Computed values

When Y2S3 (P21/m) is measured, the refractive index is 2.61 (at 589 nm). When Y2S3 (R-3c) is calculated with r2SCAN+rVV10 shifted to the HSE06 gap, the refractive index n (λ → ∞) is 2.33, the electronic contribution to the dielectric constant is 5.45, the index of refraction at 589 nm is 2.46, the Δn(λ → ∞) is 0.032, the double refraction for 589 nm light is 0.037 and the Abbe value is 14. When CaYIn2 (P4/mmm) is calculated with r²SCAN, the avg. Bader charge (Ca) is 1.30 e, the avg. Bader charge (Y) is 1.43 e and the avg. Bader charge (In) is -1.37 e. We ran r2SCAN+rVV10 shifted to the HSE06 gap on hexagonal LaCl3 and found that its threshold energy for direct absorption of 1 per micrometer is 5.82 eV, its computed E_onset − Eg is 0.05 eV, its threshold energy for direct absorption of 10 per micrometer is 5.91 eV, its direct-transition absorption coefficient α(589 nm) is 0.00 per μm and its ideal solar cell efficiency η (thickness L = 0.5 μm, direct absorption) is 0.0 %. We ran r²SCAN on tetragonal BiAlCrO6 (bismuth aluminum chromium oxide) (P42nm) and found that its bulk modulus B is 209 GPa. When Ti5FeSb3 (P63/mcm) is calculated with r²SCAN, the per-atom electron population of the occupied Sb(5p) states is 3.7 and the antimony 5p band centre (filled states only, Fermi level at zero) is -4.02 eV. When CuMn3Sn2S8 (R3m) is calculated with r²SCAN, the Mn-projected spin moment magnitude from a calculation with spin-orbit coupling is 4.06 μB. We ran r²SCAN on orthorhombic intermetallic Sr2Pd4Al3 (Cmce) and found that its lightness (L*) is 79, its CIE a* is 0.00, its CIELAB b* is 8 and its chroma (C*ab) is 8. When monoclinic Ca2CoNbO6 (calcium cobalt niobium oxide) (P21/m) is calculated with r2SCAN+U, the density of states effective mass for electrons is 25 mₑ, the NC (300 K) is 3.1e+21 per cm³, the splitting between the lowest CB and the next like-spin CB is 0.00 eV, the hole effective mass is 1.7 mₑ, the hole density-of-states effective mass is 5.7 mₑ and the valence band effective density of states Nv at 300 K is 3.5e+20 per cm³.